Simulation summary

Formula	System	Functional	Remark	Oxygen K-edge photoabsorption cross section at peak 1 of 3 [Mb]	O K-edge XAS peak cross-section (peak 2 of 3) [Mb]	Peak absorption cross section σ$_{peak}$ at the oxygen K edge (3rd peak out of 3) [Mb]
a-InGaZnO$_{4}$ (cooling rate 270 K/ps)	O atom (neighbours Ga at 1.83 Å (which has 4 O), Zn at 1.98 Å (4 O), In at 2.08 Å (5 O)), defect-free, quenched sample 8, rearranged to a lower-energy structure, broadened by 1 eV, energy axis aligned to the experimental ZnO peak	LAK with a full core hole on r2SCAN geometries	not checked against measurements; a learned potential made the glass	1.28	0.61	0.55